Computed values

We ran r2SCAN+rVV10 on one H2 molecule in low-density a-SiO<sub>2</sub> (remark: not checked against measurements; the glass is a bond-switching model) and found that its median lowest-site insertion energy E<sub>ins</sub> (5 cells, free-gas reference, negative = bound) is -0.11 eV and its median of the minimum-energy-site solution energies of 5 cells (ZPVE included, free gas as reference, negative means bound) is -0.06 eV.